Simulation summary

Rh2RuAl4 in R3m, +2% biaxial strain in the (0001) plane by PBEsol => V/N 14.8 Å3/atom